r2SCAN+rVV10 predicts that zinc- and tungsten-codoped wurtzite GaN, with 12.5% and 4.17% of cation sites occupied, respectively (stress-free, one Ga40Zn6W2N48 SQS, homogeneous ferroelectric reversal along the path through the layered-hexagonal nonpolar reference) has a mean distance moved by the anions relative to the cations of 1.269 Å and a path-averaged Z* per anion of -2.99 e.
LAK with a full core hole on r2SCAN geometries predicts that an O atom (neighbours Ga at 1.84 Å (which has 4 O), Ga at 1.88 Å (3 O), In at 2.17 Å (6 O); 2.49 Å from the defect) at an O vacancy (charge 0; the missing O was bonded to 1 In and 2 Ga; nearest metals Ga at 1.5 Å, In at 1.6 Å, Ga at 2.6 Å, Ga at 3.3 Å and In at 3.4 Å) in amorphous In-Ga oxide (In:Ga = 1:1) (remark: such values missed their lab check; a learned potential made the glass) has an oxygen K-edge absorption threshold shift ΔE relative to the same atom in the absence of the defect of -0.32 eV and a change in oxygen K-edge X-ray absorption centroid energy from that of the same atom without the defect of -0.19 eV.
CCSD(T) with measured sublimation enthalpies and rev-vdW-DF2's formation energy of the solid gives the reaction Sc(MeCp)3(g) + 3/2 [AlI3]2(g) + 3 H2(g) → Al3Sc(s) + 3 cyclo[C(CH2)CHCHCHCH](g) + 9 HI(g) a ΔH_298K for the reaction of 15.48 eV.
hybrid DFT (HSE06) gives a Si dangling bond (backed by two C and one N) with added NH2 near the interface of nitrided SiO2 on 4H-SiC(11-20) (0.7 Å deep in the 4H-SiC, measured from interface 1) (remark: one site in one model; the site was built around H, so may be tight; a lower structure may be missing; its depth differs with its charge; not checked against measurements) a binding energy (positive if bound) relative to a free NH2 radical, charge 0 before and after of 4.47 eV, a binding energy (positive if bound) relative to a free NH2 radical (Fermi level at the VBM of 4H-SiC) of 3.08 eV, a binding energy (positive if bound) relative to a free NH2 radical (Fermi level at mid-gap of 4H-SiC) of 4.47 eV and a binding energy (positive if bound) relative to a free NH2 radical (Fermi level at the CBM of 4H-SiC) of 4.09 eV.
hybrid DFT (HSE06) predicts that an O vacancy with added N near the interface of amorphous SiO2 on amorphous InGaZnO4 (model 2) (1.3 Å into the amorphous InGaZnO4 from interface 2) (remark: one site in one model; the glass itself may hold the carrier; the defect moves or rebonds away from this site; includes a wider rearrangement of the stack; an unsure charge correction; this method missed its lab check) has a defect level (+5/+2) above E_V of a-InGaZnO4 of 1.74 eV.
PBEsol ΔSCF on r2SCAN+rVV10 geometries gives an O atom (in C12H10Co2O6; bonded to C, and to 2 Mo of the surface) of reacted dicobalt hexacarbonyl tert-butylacetylene (rearranged) on O(2×1)/Mo(110) with threefold-hollow adsorption at θ_O = 0.5 (adsorbed at a surface density of 0.55 × 10¹⁴ per cm²) (remark: its lab check passed, but had no case like this; other products may be lower) a binding energy of the O 1s photoemission line (zero at the Fermi level, calibrated using one measured line) of 531.73 eV.
r2SCAN+rVV10 gives perovskite SrTiO3 with 4 Ba for Sr in 8 formula units (one quasi-random cell, (110) film at 0% biaxial strain, space group Cc) (remark: not checked against measurements; for one orientation of the dopants) an average Sr bond length of 2.764 Å, a shortest Sr–ligand distance of 2.677 Å, an effective CN of Sr atoms of 11.8, a maximum atomic displacement of Sr relative to its ideal position of 0.11 Å, an average Ba bond length of 2.814 Å and a shortest Ba–ligand distance of 2.743 Å.
HSE06 on r2SCAN geometries gives an O atom (bonded to 1 Ga and 2 Zn; 2.07 Å from the defect) at interstitial H (charge +1; as a hydroxyl; nearest metals Ga at 2.4 Å, Zn at 2.5 Å, Ga at 2.7 Å, Zn at 2.8 Å and In at 2.9 Å) in amorphous In-Ga-Zn oxide (In:Ga:Zn = 1:1:2) (remark: such values missed their lab check; a learned potential made the glass) a ¹⁷O quadrupolar coupling constant C_Q of 3.73 MHz.
binary-encounter-Bethe (BEB) theory on G0W0 levels//ωB97X-D3(BJ) gives gaseous TiCl3(OSiH3) (name: trichloro(siloxo)titanium) (remark: not checked against measurements) a σ_ion (total, electron impact, 12 eV) of 0.0789 Å², a σ_ion (total, electron impact, 15 eV) of 2.30 Å², a σ_ion (total, electron impact, 20 eV) of 7.01 Å², a σ_ion (total, electron impact, 30 eV) of 13.2 Å², a σ_ion (total, electron impact, 50 eV) of 18.1 Å² and a σ_ion (total, electron impact, 70 eV) of 19.0 Å².
DFT (r2SCAN) gives InAs (F-43m) with Ti on 3.12% of the In sites (5.6×10²⁰ cm⁻³) (periodic array of neutral dopants, at the undoped r2SCAN+rVV10 lattice, a competing form, site symmetry -43m) (remark: not checked against measurements) an energy above the most stable configuration (-42m site symmetry) of 0.09 eV, a mean NN distance d_NN of Ti of 2.528 Å, a distance of Ti from the ideal lattice position of 0.00 Å and a M_tot per dopant of 0.93 Bohr magnetons.
ωB97X-D3(BJ) gives the transition state of the gas-phase protolysis MoH(CH3O)Cp2 + CH3OH → Mo(CH3O)2Cp2 + H2 (singlet-state reaction) a length of the forming H–H bond of 1.02 Å and a forming-bond H-H bond order (Mayer) of 0.43.
LAK on r2SCAN geometries gives an O atom (bonded to 4 Zn at 1.94 to 2.30 Å) in a-Ga-Zn-O (cation ratio Ga:Zn = 1:5) (undefected host, quenched structure no. 3) (remark: such values missed their lab check; a learned potential made the glass) a ¹⁷O quadrupolar coupling constant C_Q of 1.80 MHz.